Computed values

Formula; Symmetry; Method; Remark; Result
ordered Zr0.5Ti0.5CoCuIn; P-4m2, #115; r2SCAN; -; N(E) within ~0.2 eV of E_F 0.876 states/eV per atom
YLaRu2Sn2; P4mm, #99; HSE06; doubtful: it includes the strain energy of another functional's geometry; ΔE_f -0.69 eV atom⁻¹
Ta3Mo5; C2, #5; PET-OMAD-S (machine-learned potential); -; "arithmetic mean of the Voigt and Reuss shear moduli 80.26 GPa; Young's modulus (Voigt–Reuss–Hill average) 215.9 GPa; polycrystalline Poisson's ratio ν (Hill average) 0.345; longitudinal wave velocity of the polycrystalline aggregate 5.072 km/s; v_t (polycrystal) 2.467 km/s; Debye temperature Θ_D from the average sound velocity 326.8 K"
Ti4AlO2S; P-6m2, #187; RPA@r2SCAN; -; ΔE_f -1.73 eV atom⁻¹